DFT results

Q: What does r2SCAN give for CaLa2SnO in P4/mmm?
A: The density of states N(E) averaged over approximately E_F ± 0.4 eV is 0.730 states/eV per atom.

Task: estimate the HSE03 result for a neutral selenium antisite on the niobium site in NbNi2Te2Se in P-1 (periodic cell with 36 atoms).
Answer: density of states N(E) averaged over approximately E_F ± 0.4 eV 0.405 states/eV per atom

Q: What does r2SCAN+SOC give for Sr2IrN2 in I4/mmm?
A: The density of states N(E) averaged over approximately E_F ± 0.4 eV is 0.546 states/eV per atom.

Task: estimate the mBEEF result for NbRhNi2 in Pmmn.
Answer: density of states N(E) averaged over approximately E_F ± 0.4 eV 0.643 states/eV per atom